Calculated properties

formula & space group & case & functional & remark & result \\
\hline
α-aluminum oxide & - & Si incorporated on the Al sublattice adjacent to the O self-interstitial (Si$_{Al}$–O$_{i}$), charge -1, C1 symmetry, local vibrational mode: the 2nd highest of 2, mostly of atoms other than the defect's Si and O & DFT-r2SCAN & - & fractional contribution to the mode kinetic energy from an O atom in the neighbourhood of the defect 0.47; mode kinetic energy fraction on O at 2.16 Å from the defect's O 0.20; fractional contribution to the kinetic energy of the mode from one oxygen atom located 1.70 Å from the defect silicon 0.13; fractional contribution of the defect's silicon atom to the kinetic energy of the mode 0.03 \\
orthorhombic antipolar HfO$_2$ (space group No. 61, Pbca) containing sodium on 6.25% of its cation sites and charge-balancing oxygen vacancies on 4.69% of its O sites & - & zero external stress, random alloy modelled by one Hf$_{30}$Na$_2$O$_{61}$ SQS & DFT-r2SCAN & not checked against measurements & total energy relative to the ferroelectric orthorhombic phase (Pca21) -12.7 meV per formula unit \\
clean NiSi(010) surface (indexed in Pnma with b as the shortest axis) & - & I atom (bonded to Si, and to 2 Ni of the surface) of intact adsorbed SiI4, 0.89 nm⁻² coverage & r2SCAN on r2SCAN+rVV10 geometries & the thin slab distorts; the surface is metastable, as it has a lower form; partly dissociated, with a bond stretched by over 18%; at best metastable, as a reacted form is lower & Bader charge on I in the ground state -0.31 e; Bader charge on core-ionised I, counting the hole's positive charge 0.03 e; extra electrons in the adsorbate's Bader volumes with the core hole relative to the ground state (overestimate of charge transfer) 0.74 \\
HZO & Cmmm, No. 65 & Er incorporated on the Hf sublattice (Er$_{Hf}$) & DFT-HSE06 & - & displacement of Er from the lattice site in charge state +1 0.10 Å \\
the reaction H2* → 2 H* on Mo(321) precovered with 1.8 C6H6 per nm² & - & 1.67 nm² cell & RPBE//rev-vdW-DF2 & the clean surface's cell may differ in width & TS energy shift, covered minus clean surface, gas-referenced 0.23 eV \\
thermal ALD of Mo5Si3 on Si-terminated Mo5Si3(110) from MoCl5, then SiH2Cl2 & - & doses: 10 Pa for 2 s then 100 Pa for 10 s, with 5 s purges & a mean-field microkinetic model on optB88-vdW//rev-vdW-DF2 (worse than guessing on published processes) & this model missed its lab check; some by-products' volatility is assumed; no growth of Mo5Si3; that may be false, as this functional puts deposition too far uphill; the amount may depend on the film's assumed reach & net growth per cycle of molybdenum at a deposition temperature of 200 °C 0.00 atoms/nm²; net growth per cycle of silicon at a deposition temperature of 200 °C 0.00 atoms/nm²; net growth per cycle of molybdenum at a deposition temperature of 300 °C 0.00 atoms/nm²; net growth per cycle of silicon at a deposition temperature of 300 °C 0.00 atoms/nm²; net growth per cycle of molybdenum at a deposition temperature of 400 °C 0.00 atoms/nm²; net growth per cycle of silicon at a deposition temperature of 400 °C 0.00 atoms/nm² \\
tantalum nitride Ta$_4$N$_3$ & I4/mmm, No. 139 & Ni incorporated on the Ta sublattice (Ni$_{Ta}$), rocksalt superstructure with ordered vacancies, minimum over the inequivalent sites & DFT-r2SCAN & - & Bader charge on Ni -0.09 e; μ(Ni) 0 μB; defect relaxation volume -1.2 Å3; closest Ni-N contact 2.36 Å; closest Ni-Ta contact 2.57 Å \\
PbZrO3 & Pbam & K on Pb's site, on the 4h site with 8 O neighbours at a mean 2.73 Å, with the pure elements as reservoirs & r2SCAN with HSE06 band edges & not checked against measurements & defect formation energy at mid-gap -1.55 eV; defect charge state q (E$_F$ at midgap) -1 e \\
rutile TiO2 & P42/mnm & Os on Ti's site, charge +4, atom: O with 1 Os at 1.84 Å and 2 Ti at 2.13 to 2.16 Å, 1.8 Å from the defect & DFT-r2SCAN & - & ground-state Bader charge of O -0.95 e \\
amorphous Ga-Zn-O with Ga:Zn = 1:2 & - & metal with a share of the trapped electrons at an O vacancy holding one H (charge -1; with two electrons trapped on metals) & HSE06 on r2SCAN geometries & such values missed their lab check; a learned potential made the glass; some sites may ionize in a larger cell; some sites include a lasting rearrangement of the glass; most sites are probably less stable than at charge +1 & average magnitude of C_Q(⁶⁷Zn) over 25 such Zn sites 25.6 MHz; ⁶⁷Zn C_Q magnitude (min of 25 Zn sites) 12.0 MHz; maximum absolute nuclear quadrupole coupling constant C_Q of zinc-67 among 25 sites where that atom is zinc 44.8 MHz; 1σ spread in the magnitude of C_Q(⁶⁷Zn) across 25 Zn sites 8.9 MHz; ⟨abs(C_Q)⟩ of ⁶⁷Zn over 3 sites bonded to 2 O 42.4 MHz; ⟨abs(C_Q)⟩ of ⁶⁷Zn over 21 sites bonded to 3 O 23.2 MHz \\
zinc blende Al0.67Sc0.33N with As on 2.08% of the anion sites & - & stress-free, one quasi-random Al32Sc16N47As cell & DFT-r2SCAN & not checked against measurements & energy relative to the wurtzite phase 104.3 meV per formula unit \\
amorphous phase of In-Ga-Zn-O with 2:1:2 cation stoichiometry & - & Ga atom (neighbours O at 1.85, 1.85 and 1.86 Å; H at 1.61 Å; nearest metal In at 3.03 Å; 1.61 Å from the defect) at an O vacancy holding one H (charge +1; as H on metal; the missing O was bonded to 2 Ga and 1 Zn; nearest metals Ga at 1.7 Å, Zn at 2.1 Å, Ga at 2.8 Å, Zn at 2.9 Å and In at 3.4 Å) & DFT-r2SCAN & such values missed their lab check; a learned potential made the glass; includes a lasting rearrangement of the glass & ⁷¹Ga quadrupolar coupling constant C_Q -7.4 MHz; asymmetry parameter η of the electric field gradient tensor 0.63 \\
the reaction Ru(dmbd)(CO)3* → Ru(CO)3* + dmbd* on Al-terminated RuAl(100) precovered with 1.9 CH3CH(CH2)CH3 per nm² & - & 1.61 nm² cell, dmbd: 2,3-dimethylbutadiene & harmonic transition-state theory on RPBE//rev-vdW-DF2 & any barrier to entering the layer is left out; DFT didn't follow the whole path; may be too fast, as any rise to the separated fragments isn't counted & log10 of the reactive uptake coefficient at 300 °C, excluding site blocking by the layer -12.8 \\
c-silicon & - & Se at a substitutional site adjacent to the Cl interstitial (Se$_{Si}$–Cl$_{i}$), charge 0, spin 1/2, about Cs symmetry, nucleus: Si with 4 Si at 2.35 to 2.36 Å, 4.65 Å from the atom with the most spin, mean of 2 alike & DFT-HSE06 & probably depends on the cell's size; sensitive to the k-mesh & net unpaired spin inside the atomic Voronoi polyhedron 0.004 electrons; local s-channel spin population (PAW-sphere projection) 0.002 electrons \\
a-In-Ga-Zn-O (In:Ga:Zn = 3:1:1) containing an O_i defect & - & averaged over sites & HISS & a learned potential made the glass; not checked against measurements; it may sooner change its charge at most sites; a lower hop is often missed & lowest single-hop barrier (charge -2, the spare oxide ion moves on) 0.96 eV; lowest single-hop barrier (charge 0, the O-O bond passes to another pair of O) 1.75 eV \\
amorphous Cu$_{50}$Ta$_{50}$ with one Cu atom replaced by Be & - & averaged over sites & DFT-r2SCAN & not checked against measurements; a learned potential made the glass; only 2 sites gave a value; sites were chosen for an easy hop of the host's atom & E$_b$(solute–V_Cu), neighbouring pair, positive for attraction 0.05 eV; ΔE‡ for the hop into a neighboring Cu vacancy 0.82 eV \\